Relaxed structures from a DFT study of Te on P's site at the P core of the 90° Shockley partial in InP (F-43m)

They can include metastable forms and reference structures, such as a clean host or a free molecule. Learned potentials proposed many of the starting structures, and made any amorphous part.

The defect in the dipole's cell (In288P287Te, charge -3), relaxed in r2SCAN:
576
Lattice="20.4103 -20.5032 0.021 22.9027 20.5032 -0.0398 0 0 16.707" pbc="T T T"
P 25.877 -10.644 0.011
In 21.095 -9.827 0.011
In 28.282 -9.801 0.011
P 21.147 -7.268 0.02
P 28.318 -7.252 0.032
In 8.955 -6.369 0.007
In 16.339 -6.41 0.003
In 23.559 -6.397 0.028
P 16.488 -3.855 0.006
P 8.859 -3.813 0.011
P 23.701 -3.84 0.039
In 18.936 -2.999 0.023
P 19.35 -0.464 0.022
In 8.188 0.411 0.034
In 21.758 0.433 0.034
P 22.061 2.983 0.024
P 29.31 3.005 0.047
P 14.992 3.103 -0.002
In 17.369 3.894 0.017
In 24.482 3.858 0.043
P 31.86 6.343 0.001
P 17.44 6.434 0.011
P 24.595 6.418 0.014
In 12.652 7.265 -0.017
In 19.829 7.281 0.006
In 27.017 7.27 0.018
P 12.646 9.805 -0.005
P 19.846 9.829 -0.01
P 27.053 9.833 -0.009
In 15.056 10.607 -0.001
In 22.24 10.694 -0.013
In 29.476 10.678 -0.011
P 15.04 13.141 0.006
P 29.447 13.244 -0.03
In 30.733 -6.442 0.06
P 30.814 -3.892 0.095
In 26.118 -2.966 0.065
P 3.563 -0.437 0.063
P 26.431 -0.416 0.059
In 31.825 3.744 0.053
In 33.235 -3.124 0.159
In 28.822 0.485 0.188
In 14.523 0.593 0.218
P 33.98 -0.658 0.686
In 12.039 0.601 1.479
P 36.028 -0.665 1.622
P 12.756 -3.726 1.932
In 12.677 -6.307 2.027
In 36.572 -3.165 2.006
In 40.926 0.447 2.033
P 11.411 3.044 2.026
In 35.537 3.728 2.021
In 6.748 3.904 2.034
P 35.506 6.33 2.04
In 9.061 7.294 2.043
P 20.877 16.633 2.03
In 23.255 17.508 2.032
P 22.91 20.056 2.043
P 17.627 -17.51 2.062
In 20.031 -16.65 2.08
P 19.915 -14.093 2.087
P 27.079 -14.053 2.075
In 15.026 -13.275 2.079
In 22.319 -13.237 2.094
P 15.04 -10.691 2.085
P 22.296 -10.679 2.098
P 29.449 -10.671 2.095
In 31.86 -9.886 2.11
In 10.214 -9.769 2.1
In 17.467 -9.833 2.095
In 24.696 -9.805 2.105
P 31.854 -7.358 2.139
P 17.524 -7.265 2.108
P 24.743 -7.252 2.112
P 10.236 -7.179 2.093
In 34.267 -6.61 2.145
In 19.953 -6.412 2.111
In 27.148 -6.385 2.121
P 20.103 -3.853 2.127
P 5.24 -3.814 2.094
P 27.278 -3.834 2.139
In 22.533 -2.974 2.132
In 7.657 -2.91 2.136
In 15.281 -2.939 2.071
P 15.888 -0.45 2.13
P 22.883 -0.428 2.146
In 4.799 0.437 2.128
In 18.26 0.413 2.131
P 4.386 2.981 2.065
P 18.498 2.969 2.102
P 25.684 3.001 2.128
In 20.891 3.847 2.115
In 13.776 3.942 2.061
P 21.002 6.404 2.095
P 28.226 6.42 2.111
P 13.835 6.475 2.091
In 30.674 7.228 2.107
In 16.244 7.255 2.098
In 23.403 7.278 2.101
P 16.252 9.795 2.095
P 23.44 9.837 2.078
P 30.706 9.818 2.076
In 18.642 10.654 2.081
In 25.849 10.703 2.077
P 18.606 13.2 2.06
P 25.822 13.263 2.057
In 20.987 14.083 2.054
In 28.236 14.129 2.061
P 34.259 -4.103 2.226
In 29.691 -2.969 2.184
P 30.049 -0.428 2.171
In 25.316 0.451 2.179
P 33.036 2.925 2.158
In 28.145 3.851 2.168
P 7.253 -0.371 2.256
In 32.514 0.418 2.444
P 12.309 -0.422 3.864
In 37.096 0.396 3.863
P 39.611 -0.433 4.015
P 37.736 -3.911 4.136
In 11.647 -2.89 4.092
P 14.912 2.967 4.134
P 36.839 2.95 4.084
P 7.865 3.111 4.148
In 39.273 3.817 4.101
In 10.255 3.947 4.125
P 10.252 6.487 4.133
In 34.298 7.229 4.137
P 22.191 13.229 4.144
P 29.516 13.317 4.143
In 17.409 14.044 4.146
In 24.588 14.095 4.143
P 24.465 16.648 4.126
In 19.662 17.531 4.091
P 21.231 -17.516 4.171
In 23.627 -16.654 4.181
P 16.272 -14.117 4.163
P 23.511 -14.098 4.182
In 18.69 -13.257 4.174
In 25.903 -13.234 4.182
P 11.42 -10.681 4.178
P 18.682 -10.693 4.179
P 25.867 -10.683 4.191
In 13.834 -9.778 4.165
In 21.096 -9.832 4.186
In 28.265 -9.835 4.19
P 21.155 -7.274 4.193
P 28.273 -7.298 4.208
P 13.864 -7.191 4.15
In 30.671 -6.478 4.217
In 16.315 -6.377 4.192
In 23.564 -6.393 4.201
In 9.036 -6.237 4.183
P 16.427 -3.813 4.206
P 23.715 -3.841 4.209
P 9.074 -3.63 4.195
In 3.959 -2.988 4.174
In 18.896 -2.98 4.207
In 26.131 -2.952 4.234
P 3.569 -0.444 4.175
P 26.52 -0.418 4.236
In 1.167 0.437 4.153
In 14.704 0.393 4.208
In 21.724 0.434 4.242
P 22.066 2.983 4.202
P 29.356 2.953 4.241
In 17.305 3.816 4.181
In 24.488 3.863 4.211
P 31.876 6.342 4.207
P 17.409 6.372 4.182
P 24.605 6.427 4.187
In 19.804 7.239 4.183
In 12.652 7.29 4.183
In 27.024 7.298 4.189
P 12.648 9.823 4.188
P 19.836 9.792 4.165
P 27.077 9.866 4.164
In 15.064 10.599 4.197
In 22.229 10.674 4.166
In 29.503 10.734 4.154
P 15.051 13.125 4.217
P 30.728 -3.968 4.255
In 33.118 -3.093 4.263
P 19.307 -0.444 4.273
In 31.849 3.741 4.282
In 29.017 0.367 4.374
In 8.366 0.596 4.386
P 32.567 -0.706 4.636
In 10.844 0.593 5.663
P 36.29 -0.492 6.049
In 40.826 0.418 6.137
P 17.595 -17.526 6.237
P 15.052 -10.67 6.248
In 36.545 -3.038 6.213
P 11.424 3.043 6.188
In 35.601 3.808 6.219
In 13.815 3.857 6.239
P 35.547 6.385 6.219
In 9.064 7.292 6.235
P 30.699 9.845 6.246
P 18.615 13.186 6.222
P 25.812 13.248 6.231
In 20.986 14.097 6.224
In 28.227 14.104 6.227
P 20.863 16.653 6.186
In 23.243 17.525 6.206
P 22.872 20.073 6.181
In 20.009 -16.67 6.256
P 19.902 -14.108 6.265
P 27.08 -14.057 6.285
In 15.06 -13.244 6.253
In 22.308 -13.249 6.272
P 22.287 -10.689 6.277
P 29.455 -10.668 6.278
In 31.86 -9.854 6.296
In 10.214 -9.767 6.262
In 17.478 -9.828 6.266
In 24.686 -9.81 6.275
P 17.534 -7.267 6.265
P 24.732 -7.258 6.291
P 31.856 -7.323 6.303
P 10.234 -7.178 6.269
In 34.259 -6.531 6.312
In 19.961 -6.414 6.279
In 27.136 -6.388 6.295
In 12.675 -6.309 6.264
P 34.237 -4.01 6.342
P 20.108 -3.86 6.281
P 5.22 -3.846 6.252
P 27.264 -3.847 6.318
P 12.743 -3.724 6.275
In 22.536 -2.983 6.294
In 7.625 -2.92 6.261
In 15.247 -2.924 6.318
In 29.646 -2.886 6.304
P 7.005 -0.432 6.318
P 22.91 -0.443 6.3
In 4.64 0.431 6.298
In 18.088 0.422 6.348
In 25.327 0.445 6.3
P 33.198 2.884 6.345
P 4.377 2.988 6.26
P 18.471 2.965 6.279
P 25.677 2.998 6.294
In 20.878 3.833 6.284
In 6.749 3.897 6.265
In 28.131 3.852 6.298
P 13.832 6.411 6.254
P 20.995 6.394 6.273
P 28.219 6.424 6.272
In 16.235 7.225 6.272
In 23.4 7.266 6.273
In 30.653 7.267 6.264
P 16.258 9.765 6.277
P 23.437 9.825 6.254
In 18.645 10.64 6.251
In 25.845 10.691 6.251
P 15.63 -0.384 6.439
P 30.209 -0.438 6.433
In 33.889 0.356 6.433
P 10.578 -0.438 8.036
In 37.437 0.443 8.082
P 16.278 -14.1 8.348
In 13.84 -9.82 8.345
P 13.897 -7.244 8.328
P 37.754 -3.953 8.269
In 3.979 -2.975 8.346
In 11.276 -2.907 8.265
P 39.805 -0.451 8.294
In 1.118 0.425 8.347
In 28.81 0.393 8.309
P 7.928 2.987 8.329
P 36.872 2.956 8.295
In 39.287 3.838 8.308
In 10.286 3.903 8.288
P 31.857 6.347 8.335
P 10.25 6.449 8.316
In 34.278 7.241 8.298
In 12.652 7.26 8.339
P 19.847 9.826 8.348
P 27.052 9.835 8.343
In 22.241 10.695 8.338
In 29.476 10.679 8.344
P 22.196 13.248 8.316
P 29.448 13.244 8.325
In 17.417 14.012 8.308
In 24.595 14.109 8.317
P 24.478 16.662 8.293
In 19.678 17.498 8.291
P 21.206 -17.523 8.353
In 23.599 -16.658 8.363
P 23.505 -14.097 8.363
In 18.694 -13.25 8.358
In 25.887 -13.193 8.357
P 11.409 -10.671 8.353
P 18.677 -10.687 8.361
P 25.874 -10.647 8.366
In 21.092 -9.831 8.366
In 28.278 -9.802 8.362
P 21.141 -7.273 8.376
P 28.311 -7.257 8.379
In 8.956 -6.369 8.361
In 16.338 -6.411 8.359
In 23.552 -6.402 8.38
In 30.715 -6.416 8.385
P 16.485 -3.856 8.362
P 30.769 -3.874 8.386
P 8.86 -3.813 8.366
P 23.685 -3.849 8.395
In 18.933 -3.001 8.378
In 26.097 -2.964 8.388
P 19.345 -0.465 8.374
P 3.55 -0.437 8.413
P 26.373 -0.424 8.438
In 8.19 0.41 8.391
In 21.753 0.431 8.379
P 22.061 2.98 8.375
P 29.304 2.962 8.384
P 14.993 3.102 8.352
In 31.79 3.748 8.354
In 17.371 3.891 8.371
In 24.486 3.851 8.38
P 17.441 6.431 8.367
P 24.596 6.414 8.364
In 19.831 7.278 8.36
In 27.016 7.273 8.361
P 12.647 9.799 8.352
In 15.057 10.598 8.36
P 15.042 13.129 8.368
In 33.18 -3.131 8.471
In 14.527 0.591 8.57
P 33.894 -0.661 8.864
P 35.926 -0.698 9.787
In 12.043 0.599 9.832
P 12.755 -3.727 10.288
P 17.601 -17.56 10.423
In 19.997 -16.674 10.447
P 19.9 -14.113 10.445
P 27.08 -14.051 10.43
In 15.019 -13.293 10.443
P 15.035 -10.706 10.441
P 29.449 -10.666 10.447
P 10.234 -7.183 10.447
In 12.675 -6.308 10.382
P 5.238 -3.815 10.446
In 36.553 -3.167 10.353
In 15.28 -2.941 10.427
P 29.969 -0.435 10.441
P 4.388 2.98 10.422
P 11.414 3.043 10.38
In 35.488 3.755 10.357
In 6.748 3.905 10.39
In 13.778 3.942 10.416
P 35.485 6.345 10.378
P 21.004 6.402 10.449
P 13.837 6.474 10.447
In 9.061 7.298 10.398
In 23.405 7.278 10.449
P 23.44 9.837 10.429
P 30.707 9.809 10.43
In 18.641 10.659 10.436
In 25.849 10.703 10.429
P 18.602 13.204 10.416
P 25.821 13.263 10.41
In 20.983 14.088 10.406
In 28.235 14.128 10.415
P 20.87 16.631 10.381
In 23.245 17.509 10.382
P 22.877 20.049 10.385
In 22.304 -13.248 10.452
P 22.29 -10.689 10.453
In 31.859 -9.877 10.459
In 10.212 -9.773 10.452
In 17.46 -9.843 10.453
In 24.691 -9.81 10.46
P 17.519 -7.274 10.464
P 24.741 -7.257 10.465
P 31.852 -7.346 10.463
In 34.263 -6.598 10.495
In 19.946 -6.418 10.467
In 27.147 -6.391 10.467
P 34.232 -4.089 10.549
P 20.094 -3.859 10.484
P 27.267 -3.839 10.473
In 22.521 -2.978 10.484
In 29.677 -2.984 10.484
In 7.655 -2.911 10.49
P 15.888 -0.452 10.486
P 22.843 -0.431 10.511
In 4.793 0.434 10.479
In 18.26 0.411 10.485
In 40.848 0.373 10.482
In 25.262 0.462 10.517
P 32.985 2.923 10.461
P 18.499 2.967 10.456
P 25.675 3.004 10.481
In 20.893 3.845 10.466
In 28.135 3.86 10.464
P 28.223 6.426 10.456
In 30.677 7.216 10.451
In 16.246 7.254 10.455
P 16.253 9.794 10.457
P 7.249 -0.372 10.608
In 32.36 0.424 10.608
In 36.009 0.353 12.148
P 12.309 -0.424 12.218
In 11.645 -2.891 12.446
P 39.476 -0.45 12.417
P 36.678 2.865 12.425
In 19.699 17.605 12.448
P 21.226 -17.529 12.523
In 23.618 -16.657 12.534
P 16.225 -14.214 12.517
P 23.512 -14.099 12.536
In 18.642 -13.308 12.527
In 25.906 -13.226 12.535
P 11.415 -10.687 12.533
P 18.663 -10.732 12.532
P 25.881 -10.67 12.543
In 21.078 -9.853 12.539
In 13.83 -9.787 12.518
In 28.28 -9.81 12.541
P 21.148 -7.289 12.546
P 13.861 -7.198 12.505
In 16.311 -6.381 12.546
In 30.725 -6.447 12.55
In 9.034 -6.241 12.537
P 37.757 -3.884 12.478
P 9.072 -3.634 12.548
In 3.954 -2.989 12.525
P 3.562 -0.447 12.523
In 1.15 0.418 12.496
In 28.87 0.483 12.507
P 14.913 2.966 12.489
P 7.869 3.113 12.501
In 39.18 3.676 12.452
In 17.307 3.814 12.535
In 10.258 3.95 12.478
P 17.411 6.37 12.537
P 24.604 6.435 12.541
P 10.254 6.491 12.486
In 19.805 7.241 12.535
In 34.291 7.221 12.493
In 12.654 7.298 12.535
In 27.026 7.298 12.539
P 12.648 9.834 12.537
P 19.837 9.793 12.517
P 27.077 9.865 12.518
In 22.229 10.675 12.518
In 29.505 10.728 12.508
P 22.189 13.228 12.494
P 29.515 13.312 12.496
In 17.406 14.077 12.495
In 24.585 14.095 12.496
P 24.462 16.645 12.476
P 28.311 -7.262 12.555
In 23.558 -6.403 12.55
P 30.804 -3.903 12.562
P 16.424 -3.817 12.562
P 23.711 -3.846 12.562
In 18.891 -2.983 12.564
In 26.129 -2.97 12.56
In 33.192 -3.009 12.602
P 33.509 -0.483 12.643
P 19.295 -0.446 12.635
P 26.466 -0.419 12.589
In 14.704 0.393 12.563
In 21.706 0.438 12.608
P 22.063 2.985 12.559
P 29.327 3.003 12.581
In 31.856 3.712 12.624
In 24.481 3.874 12.557
P 31.871 6.318 12.561
In 15.063 10.616 12.551
P 15.049 13.146 12.569
In 8.365 0.596 12.737
In 10.843 0.594 14.015
In 40.82 0.357 14.407
P 36.406 -0.477 14.499
P 11.425 3.043 14.541
P 20.868 16.641 14.536
P 22.888 20.066 14.546
P 17.574 -17.571 14.583
In 19.979 -16.688 14.597
P 19.891 -14.122 14.614
P 27.084 -14.052 14.636
In 15.052 -13.264 14.596
In 22.297 -13.257 14.62
P 15.049 -10.686 14.599
P 22.283 -10.696 14.629
P 29.46 -10.657 14.63
In 10.214 -9.774 14.619
In 17.474 -9.837 14.615
In 24.683 -9.818 14.626
In 31.865 -9.84 14.645
P 17.534 -7.274 14.617
P 24.729 -7.264 14.642
P 10.232 -7.184 14.623
In 19.96 -6.417 14.631
In 27.136 -6.418 14.648
In 12.673 -6.312 14.617
P 20.112 -3.862 14.635
P 5.218 -3.846 14.604
P 12.74 -3.727 14.628
In 22.54 -2.982 14.649
In 36.583 -3.016 14.572
In 7.623 -2.921 14.614
In 4.637 0.43 14.645
P 4.38 2.988 14.608
P 18.471 2.965 14.635
In 20.877 3.837 14.64
In 35.569 3.809 14.57
In 6.75 3.9 14.615
In 13.815 3.86 14.591
P 13.832 6.415 14.605
P 20.995 6.397 14.627
P 28.219 6.429 14.63
P 35.531 6.383 14.584
In 16.234 7.229 14.623
In 9.067 7.301 14.586
In 23.399 7.27 14.628
In 30.662 7.252 14.625
P 16.257 9.77 14.626
P 23.436 9.828 14.608
P 30.7 9.833 14.601
In 18.643 10.647 14.6
In 25.845 10.69 14.605
P 18.61 13.192 14.568
P 25.811 13.247 14.584
In 20.985 14.095 14.577
In 28.225 14.103 14.579
In 23.244 17.522 14.56
P 31.863 -7.302 14.657
In 34.262 -6.495 14.661
P 34.251 -3.959 14.698
P 27.233 -3.864 14.669
In 29.66 -3.152 14.681
In 15.244 -2.925 14.672
P 7.003 -0.432 14.668
P 22.914 -0.44 14.659
Te 30.377 -0.423 14.735
In 18.082 0.423 14.709
In 25.318 0.471 14.668
P 33.169 2.864 14.732
P 25.665 3.014 14.652
In 28.109 3.864 14.663
P 15.626 -0.385 14.796
In 33.972 0.373 15.003
P 10.576 -0.437 16.387
In 37.498 0.443 16.534
P 37.765 -3.956 16.63
In 11.274 -2.907 16.617
P 39.862 -0.455 16.636
P 36.876 2.953 16.646
In 39.291 3.843 16.64
In 10.286 3.905 16.639
P 24.481 16.661 16.65
In 19.692 17.492 16.639
P 21.208 -17.523 16.691
In 23.601 -16.657 16.708
P 16.28 -14.096 16.696
P 23.507 -14.096 16.71
In 18.696 -13.247 16.705
In 25.889 -13.192 16.708
P 11.411 -10.677 16.712
P 18.68 -10.683 16.711
In 13.84 -9.82 16.694
P 13.898 -7.245 16.679
In 3.982 -2.976 16.7
In 1.136 0.426 16.692
P 7.928 2.988 16.68
P 10.251 6.452 16.666
In 34.284 7.234 16.674
P 22.197 13.247 16.67
In 17.421 14.011 16.66
In 24.596 14.108 16.672
